Simulation summary

α-Al2O3, nearest-neighbor F(O)–F(O) pair, charge -1, spin 1/2, about C1 symmetry, nucleus: Al with 1 F at 1.89 Å and 2 O at 1.89 to 1.93 Å, with the most spin
functional: PBEsol on HSE06 geometries
remark: this charge is never the stable one; the isotropic part lacks core polarization
isotropic component of the aluminum-27 hyperfine interaction: 10.1 MHz
²⁷Al anisotropic hyperfine constant b (A∥ = a + 2b): 32.6 MHz

AlN, nearest-neighbor Li(Al)–S(N) pair, charge +1, spin 1, about Cs symmetry, nucleus: Al with 4 N at 1.86 to 1.93 Å, 1.93 Å from the atom with the most spin, mean of 2 alike
functional: r2SCAN on HSE06 geometries
remark: the isotropic part lacks core polarization
isotropic component of the aluminum-27 hyperfine interaction: -11.6 MHz
²⁷Al anisotropic hyperfine constant b (A∥ = a + 2b): 1.02 MHz